DFT results

Within ωB97X-D3(BJ), the product complex of the gas-phase protolysis Ir(cod)Cp + CH3OH → Ir(CH3O)(cod) + CpH (singlet; cod: 1,5-cyclooctadiene) is found to have a Ir-C distance (bond that the reaction breaks) of 2.25 Å, a Ir-C Mayer bond order (bond that the reaction breaks) of 1.02, a H-O distance (bond that the reaction breaks) of 4.62 Å, a H-O Mayer bond order (bond that the reaction breaks) of 0.00, a Ir-O distance (bond that the reaction forms) of 1.98 Å and a Ir-O Mayer bond order (bond that the reaction forms) of 0.70.